Simulation summary

compound; space group; system; functional; remark; result
CuAu-I ordered In0.5Ga0.5As; P-4m2; Sn_In-H_i pair, In and Ga in alternate (001) planes (the real alloy is mostly random), charge 0; r²SCAN; -; "average Bader charge of 3 As atoms 2.7 Å from the defect center -0.67 e; Bader charge on a single In atom at 3.0 Å from the defect centre 0.75 e; average Bader charge of 2 Ga atoms 3.1 Å from the defect center 0.70 e; Bader charge on a single As atom at 3.6 Å from the defect centre -0.68 e; average Bader charge of 2 As atoms 3.7 Å from the defect center -0.68 e; Bader charge on a single As atom at 3.8 Å from the defect centre -0.67 e"
bare GaAs(110); -; "surface As atom (bonded to 3 Ga, and to Si of the adsorbate; 0.4 Å below the adsorbate-free surface's top heavy atom) beside reacted Si2Cl6 (split into Cl5Si2 (on As) and Cl (on Ga)), coverage 0.74 per nm²"; r2SCAN on r2SCAN+rVV10 geometries; other products may be lower; "Q_Bader of As (ground state) -0.84 e; q_Bader(As) with the core hole (hole charge included) -0.94 e"